Simulation summary

| compound | space group | method | lattice constant a [Å] | lattice parameter c [Å] | mass per unit volume [g cm⁻³] | mean nearest-neighbour (NN) spacing [Å] |
|---|---|---|---|---|---|---|
| Rh3NiAl4 | #123 | r2SCAN meta-GGA | 2.969 | 11.67 | 7.672 | 2.547 |